With OFR2, we obtain for monoclinic HfNb2C2 (space group C2/m, #12) a DOS within ~0.4 eV of EF of 0.336 states/eV per atom.
Calculations on a neutral interstitial H atom (H_i) in orthorhombic HfPdSi (space group Pnma, #62) (24-atom supercell) with SCAN+rVV10 yield a calculated energy gap between occupied and unoccupied states of 0.000 eV.
Calculations on Ni2H (space group P-3m1) with PBEsol+DMFT yield a largest paramagnetic-state d-shell local moment at long times of 0.199 Bohr magnetons, a highest instantaneous on-site magnetic moment of the d electrons of 1.013 Bohr magnetons and a quasiparticle mass renormalisation of 1.899.
Calculations on trigonal PdNi3GeSi(11-20) surface (space group P3m1, #156) (slab thickness = 7.9 Å) with r2SCAN+rVV10 yield an electron work function of 5.03 eV.